Computed values

gaseous BCl2(O2CH) (name: dichloro(formato)borane) was studied in ωB97X-D3(BJ), where its O–B–O interatomic angle equals 49 degrees. Within PBEsol + non-self-consistent spin-orbit coupling on rescaled r2SCAN geometries, a free-standing 0.82 nm diameter [110] nanowire of WSi2 (I4/mmm) (18 atoms per repeat, as W6Si12) (remark: partly reconstructed from the ideal cut) is found to have a Fermi-level DOS per atom of 0.522 states/(eV atom).